{"formula": "SnPbO₃", "sg": "No. 146", "xc": "r2SCAN", "remark": "doubtful: the cell and its end members may not have kept one structure", "alloy formation enthalpy from the R3̄ parent compounds Pb₂O₃ and Sn₂O₃ [meV per atom]": 1.424}